Computed values

At the r²SCAN level, Be<sub>3</sub>TeSe<sub>2</sub> in Cmc2<sub>1</sub> shows an electronic part of the relative permittivity at the r²SCAN level of 6.09.